First-principles data

crystal & space group & case & theory & remark & result \\
\hline
wurtzite GaN & P63mc & Na on Ga's site, charge -1, Cs but nearly C3v symmetry, local vibrational mode: the highest of 8, mostly of atoms other than the defect's Na & HSE06 at r2SCAN's lattice & may lie within the host's longitudinal optical band & harmonic wavenumber 778 cm-1 \\
Ir(111) (clean) & - & band of the rock of CH2 bonded to two C (the lower in wavenumber of 2 such; 2 modes per cell) at the reacting site after the step Ru(EtCp)2 → C14H17Ru* + H* (Ru(EtCp)2 dissociates at a C-H bond of an ethyl's CH3), 1.0 nm² cell & rev-vdW-DF2 & such values missed their lab check in r2SCAN+rVV10; the product may have lower forms & harmonic wavenumber (intensity-weighted mean) 339 cm-1 \\
a-SiO$_{2}$ with 4.1 surface OH sites per nm² & - & band of the bend of CH bonded to two C and Ru (mixed with the C-C stretch of CH bonded to two C and Ru; the 2nd highest in wavenumber of 3 such; 3 modes per cell) at the reacting site before the step O-H* + O-Ru(EtCp)* → (O)2Ru* + EtCpH (earlier: Ru(EtCp)(dmpd) binds at O-H and loses dmpd as Hdmpd; dmpd = 2,4-dimethylpentadienyl), 1.5 nm² cell & r2SCAN+rVV10 & such values missed their lab check in r2SCAN+rVV10; one small patch, and a learned potential made the glass & harmonic wavenumber (intensity-weighted mean) 1052 cm-1 \\
zinc-blende Si$_{0.5}$Ge$_{0.5}$ & - & P–F complex (P$_{Ge}$–F$_{i}$), an ordered alloy, charge 0, C3v symmetry, local vibrational mode: the highest of 5, mainly a stretch of Si-F & HSE06 at r2SCAN's lattice & - & harmonic wavenumber (64-site cell, one k-point) 492 cm-1 \\
otherwise Cl-terminated Si(001)-2×1 & - & band of the Si-H stretch of SiH bonded to two Cl and Si (one mode per cell) at the reacting site after the step SiHCl3(g) → SiHCl2* + Cl* (at the two atoms of one dimer (bare Si and bare Si)), 2.4 nm² cell & rev-vdW-DF2 & the product may have lower forms & harmonic wavenumber 2163 cm-1 \\
bare Ru(0001) & - & band of the symmetric N-H stretch of NH2 bonded to two Ru (2 modes per cell) at the reacting site after the step N2H4 → NH2* + NH2* (N2H4 dissociates at its N-N bond), 1.0 nm² cell & rev-vdW-DF2 & such values missed their lab check in r2SCAN+rVV10; the product may have lower forms & harmonic wavenumber (intensity-weighted mean) 3295 cm-1 \\
(NH$_{2}$ + H)/AlN(10$\bar{1}$0) at full coverage (one NH$_{2}$ atop each surface Al, one H atop each surface N) & - & band of the bend of NH bonded to three Al (mixed with the Mo-O stretch of O bonded to Mo; the lower in wavenumber of 2 such; one mode per cell) at the reacting site after the step N-H* + MoO2Cl2 → N-MoO2Cl* + HCl, 0.9 nm² cell & rev-vdW-DF2 & the product may have lower forms & harmonic wavenumber 955 cm-1 \\
Ge(100)-(2×1), with one OH and one H on each dimer, and every OH on the same side of the row & - & band of the C-C stretch of CH3 bonded to C (mixed with the N-C stretch of CH3 bonded to N; the highest in wavenumber of 3 such; one mode per cell) at the reacting site after the step O-H* + Hf(NEtMe)4 → O-Hf(NEtMe)3* + HNEtMe, 1.3 nm² cell & r2SCAN+rVV10 & the product may have lower forms & harmonic wavenumber 1044 cm-1 \\
2H-WSe$_{2}$ & - & N–vacancy complex (N$_{Se}$–V$_{Se}$), 2H polytype, at the measured lattice, charge 0, C1 but nearly C3v symmetry, local vibrational mode: the highest of 3, mainly a stretch of W-N & GGA-PBEsol & - & harmonic wavenumber 690 cm-1 \\
β-Si3N4(10-10) with 4.5 NH2 and 4.5 NH per nm² & - & band of the antisymmetric Si-N stretch of NH bonded to two Si (one mode per cell) at the reacting site after the step N-H* + SiMe3(NMe2) → N-SiMe3* + HNMe2, 1.3 nm² cell & HSE06-D3(BJ) & such values missed their lab check in r2SCAN+rVV10; the product may have lower forms & harmonic wavenumber 967 cm-1 \\
hydroxylated α-Al2O3(0001), with 15.3 bridging OH per nm² & - & band of the antisymmetric C-H stretch of CH3 bonded to Si (6 modes per cell) at the reacting site before the step O-SiMe3* + ZnEt2 → O-ZnEt* + SiMe3Et (earlier: SiMe3(NMe2) binds at O-H and loses NMe2 as HNMe2), 1.4 nm² cell & GGA-PBEsol & such values missed their lab check in r2SCAN+rVV10 & harmonic wavenumber (intensity-weighted mean) 3024 cm-1 \\
aminated monoclinic HfO$_{2}$(001) with surface densities of 3.8 bridging NH$_{2}$/nm² and 3.8 bridging OH/nm² & - & band of the bend of NH bonded to two Hf and Mo (the higher in wavenumber of 2 such; one mode per cell) at the reacting site after the step N-H* + MoO2Cl2 → N-MoO2Cl* + HCl, 1.1 nm² cell & GGA-PBEsol & such values missed their lab check in r2SCAN+rVV10; the product may have lower forms & harmonic wavenumber 830 cm-1 \\